Formula & Case & Method & Remark & Result \\
\hline
a Ga dangling bond (backed by three N) near the interface of SiO2 on the polar faces of GaN & 0.7 Å into the GaN from interface 1, the Ga face, (0001), of GaN against SiO2, total charge 0, reaction: Ga• + H2O → Ga-OH + H & r²SCAN & one path at one site in one model; the released atom ends up bonded, not free; may include a change elsewhere in the stack; not checked against measurements & formation energy of the initial state from the neutral dangling bond and gas-phase H2O -1.43 eV; apparent activation energy relative to the separated neutral dangling bond and gas-phase H2O 0.14 eV \\
silicon dangling bond back-bonded to three silicon atoms near the interface of HfSiO4 with Si(001) & 0.6 Å into the Si from interface 1, the upper (001) face of Si against HfSiO4, total charge 0, reaction: Si• + H2O → Si-OH + H & r²SCAN & one path at one site in one model; the released atom ends up bonded, not free; an end point may not be fully relaxed; the path dips below its start; the reactants have a lower arrangement; not checked against measurements & formation energy of the initial state from the neutral dangling bond and gas-phase H2O -0.14 eV \\